DFT results

Calculations on the N_{O}-C_{O} complex in monoclinic HfO2 (charge +3, at a 3-fold site of O, C1 symmetry, atom: the defect's N, with 1 C and 3 Hf as neighbours) with DFT (r2SCAN) yield an Einstein wavenumber ν̃_E in the stiffest direction with the remaining atoms held fixed of 1409 1/cm, an Einstein-oscillator wavenumber ν̃_E for one atom vibrating along its second-stiffest axis in an otherwise rigid lattice of 404 1/cm and a lowest principal Einstein frequency of the atom with the rest of the lattice held fixed of 360 1/cm. With transition-state theory on HSE06-D3(BJ)//r2SCAN+rVV10, we obtain for tricarbonyl(1,3-cyclohexadiene)ruthenium adsorbed on amorphous SiO2 with 4.1×10¹⁴ OH/cm² (in-plane cell area 1.45 nm²) (remark: not checked against measurements; one patch of a glass that a learned potential made; the slab has a lower form) an Arrhenius Ea for molecular desorption at 250 °C of 0.93 eV, a log10[k_des,mol (s⁻¹)] at 150 °C of 7.9, a log10[k_des,mol (s⁻¹)] at 250 °C of 10.1, a log10[k_des,mol (s⁻¹)] at 350 °C of 11.5 and a log10[k_des,mol (s⁻¹)] at 450 °C of 12.5. With HISS, we obtain for interstitial C in α-Al2O3 [R-3c] (net spin 1 μB at charge -1 and 0 μB at charge -2) (remark: such barriers missed their lab check, and real ones can be far lower) a ΔEb for electron capture, q = -1 (classical, from potential energy curves along the configuration coordinate) of 0.20 eV, a Marcus barrier for electron capture in charge state -1 of 0.21 eV and an Eb (Marcus), hole capture, q = -2 of 2.10 eV. Calculations on the reaction Mo(NtBu)2(NMe2)2 → Mo(NtBu)2(NMe2)* + NMe2* (Mo(NtBu)2(NMe2)2 = bis(tert-butylimido)bis(dimethylamido)molybdenum) at a full inhibitor layer of ethanol (bound by EtOH → C2H5O* + ½ H2; 5.9 per nm²), less one molecule per cell, on bare Mo(110) (1.54 nm² cell, gas at 10 Pa) with transition-state theory on r2SCAN+rVV10 (remark: not checked against measurements; a lower path may exist; a product has no bond to the surface, and might desorb; from a constrained structure, not a true saddle; the inhibitors move aside, over an unknown barrier; the reference layer relaxed to a lower form; with estimated vibrations) yield a log10 of the reverse rate constant in s⁻¹ at 250 °C of -1.1. With hybrid DFT (HSE06), we obtain for HfO2 in the monoclinic P21/c phase with cation-site fractions of 12.5% Gd and 6.25% Ti and a compensating O-site vacancy fraction of 3.12% (fully relaxed Hf26Gd4Ti2O62 supercell, one special quasi-random structure) a mean static dielectric constant at fixed strain of 18.8, an ε_min^S (static, smallest principal value) of 15.2, an intermediate principal clamped static permittivity ε^S of 19.2 and a highest principal component of the static clamped-strain permittivity of 21.9. Calculations on an O atom (neighbours Ga at 1.82 Å (which has 4 O), In at 2.18 Å (6 O), In at 2.21 Å (6 O); 2.76 Å from the defect) at an O vacancy (charge 0; the missing O was bonded to 2 In and 1 Zn; nearest metals In at 1.4 Å, In at 2.1 Å, Zn at 2.2 Å, In at 3.2 Å and Zn at 3.3 Å) in amorphous mixed oxide of indium, gallium and zinc in the atomic proportions 5:1:3 (1 eV smearing, energy calibration from the experimental ZnO peak position) with r2SCAN with half a core hole (remark: such values missed their lab check; a learned potential made the glass) yield an O K-edge absorption threshold (taken at a cross-section of 0.25 Mb) of 532.15 eV, an O K-edge absorption centroid position in the 528–548 eV window of 538.22 eV, an O K-edge NEXAFS peak position (1st of 3) of 534.4 eV, a position of the 2nd of 3 oxygen K-edge absorption peaks of 539.2 eV and a hν at O K-edge XAS peak 3 of 3 of 545.1 eV. Calculations on anion dissociation (SnI3⁻ → SnI2 + I⁻, gas phase) with ωB97M-V//ωB97X-D3(BJ) (remark: not checked against measurements) yield a dissociation energy at 0 K of 1.95 eV. With DFT (r2SCAN), we obtain for an In atom (neighbours O at 2.04, 2.08, 2.15, 2.19 and 2.28 Å; nearest metal Ga at 2.93 Å; 3.85 Å from the defect) at interstitial H (charge 0; as H on metal; nearest metals Zn at 1.8 Å, Ga at 2.3 Å, Zn at 2.4 Å, Ga at 2.5 Å and Ga at 3.3 Å) in amorphous InGaZnO4 quenched at 270 K/ps (remark: a learned potential made the glass; the structure isn't a minimum in HSE06; this method's Ga and In couplings were 30 to 70% too small in two measured radicals; the isotropic part lacks core polarization; this form is never the stable one in HSE06) an isotropic ¹¹⁵In HFCC of 29.3 MHz, a ¹¹⁵In hyperfine interaction along the principal axis of weakest coupling of 28.2 MHz, a principal ¹¹⁵In hyperfine coupling constant of intermediate magnitude of 28.7 MHz and a largest-magnitude principal value of the ¹¹⁵In hyperfine tensor of 31.2 MHz. Calculations on CH3C(CH2)O* on Cu(111) with rev-vdW-DF2 (remark: this method missed its lab check) yield a ΔEf (vs. CH4(g), H2O(g), H2(g)) of 2.91 eV. With B2GP-PLYP-D3(BJ)//ωB97X-D3(BJ), we obtain for dissociative electron ionisation of an isolated NbOBr3 molecule giving neutral NbBr3, O⁺ and 2 outgoing electrons (remark: not checked against measurements) a thermodynamic threshold energy at 0 K of 21.43 eV. Calculations on NO adsorbed at the bare TiN(111) surface terminated by Ti atoms (undissociated, 1.08 molecules/nm²) with RPBE (remark: the same calculation in r2SCAN+rVV10 missed its lab check; the slab's magnetism is unchecked) yield a binding energy to the surface (negative if bound) of -4.49 eV. With DFT (r2SCAN), we obtain for Ti at the coincidence interface of Mo(110) with Si-terminated 3C-SiC(111) (one solute atom per 0.84 nm², matched at 6:5 surface cells, rotated by 19.5°, SiC strained by 2.3% and 0.2%) (remark: this method missed its lab check; an idealized interface, with no sites tried inside the SiC; includes a transfer of charge that parted faces wouldn't have) a solute-induced change in the work of separation per solute atom in the Rice-Wang model, solute on the SiC side after fracture (negative = embrittling) of 0.75 eV and a solute-induced change in the work of separation per unit area, with the solute left on the SiC fracture surface of 0.14 J m-2. With transition-state theory on r2SCAN+rVV10 (no better than guessing on published processes), we obtain for the initial uptake of tetrakis(dimethylamido)hafnium after the inhibitor trimethylamine (100 Pa; a full layer wherever it stays) on bare W(110) versus amorphous Si3N4 with 4.3 NH2 and 4.3 NH per nm² (precursor partial pressure 10 Pa) (remark: this method missed its lab check on sticking probabilities; first steps on ideal surfaces, not a film's selectivity; one patch of a glass that a learned potential made; the slab has a lower form; this approach missed its lab check on selectivity; uptake on W(110) may be too high) a decadic logarithm of the uptake rate ratio r(W(110))/r(Si3N4) at 150 °C of -11.5, a decadic logarithm of the uptake rate ratio r(W(110))/r(Si3N4) at 250 °C of -9.7 and a decadic logarithm of the uptake rate ratio r(W(110))/r(Si3N4) at 350 °C of -8.3. With DFT (r2SCAN), we obtain for an O atom (neighbours Ga at 1.86 Å (which has 4 O), Ga at 1.93 Å (5 O), In at 2.20 Å (4 O); 3.37 Å from the defect) at an O vacancy (charge +1; the missing O was bonded to 2 In and 1 Ga; nearest metals In at 2.0 Å, In at 2.1 Å, Ga at 2.8 Å, Zn at 3.7 Å and Ga at 3.8 Å) in amorphous mixed oxide of indium, gallium and zinc in the atomic proportions 2:1:1 (remark: not checked against measurements; a learned potential made the glass; this form is never the stable one in HSE06) a contact hyperfine parameter for O-17 of -41.3 MHz, a ¹⁷O HFC tensor principal value of least magnitude of -31.6 MHz, a ¹⁷O hyperfine coupling Ayy (intermediate-magnitude principal value) of -31.8 MHz and a ¹⁷O HFC tensor principal value of greatest magnitude of -60.4 MHz. With harmonic transition-state theory on rev-vdW-DF2, we obtain for the reaction HCl* → Cl* + H* on Rh(111) precovered with 6.0 I per nm² (1.01 nm² cell) (remark: this method missed its lab check on clean surfaces' barriers) a log10(kf/s⁻¹) at 200 °C of 10.8, a log10(kf/s⁻¹) at 300 °C of 10.9, a log10(kf/s⁻¹) at 400 °C of 11.1 and a common logarithm of the rate constant of the back reaction in s⁻¹ per site, at 300 °C and unit coverages of 6.7. With PBEsol + SOC + Landauer transport, we obtain for the asymmetric 88° grain boundary (9 2 -1)/(-4 3 -19) in C11b WSi2 (remark: the same calculation in r2SCAN missed its lab check on pure metals' clean boundaries; a form of nearly equal energy has another resistance; sensitive to the cell, as the crystal has few channels) an area-specific resistance of 19.9 fΩ m², a R̄ (incident from (9 2 -1) grain) of 71.8 %, a R̄ (incident from (-4 3 -19) grain) of 77.3 % and a G/A (Landauer) of 0.03747 ×10¹⁵ S/m².